First-principles data

Formula	Theory	Remark	net QTAIM charge on the adsorbate [e]	Work-function difference between the surface with and without the adsorbate, one adsorbate per 1.54 nm² [eV]	top harmonic vibrational frequency of the adsorbed species [1/cm]
SiClN(C(CH3)(NCH(CH3)2))(CH(CH3)2)* on Ni/Si-terminated NiSi(111)	rev-vdW-DF2	the surface itself rearranges	-1.23	-0.57	3050